{"formula": "AgCuZnSnTe4", "sg": "No. 82", "xc": "r2SCAN+rVV10", "bulk elastic modulus [GPa]": 50}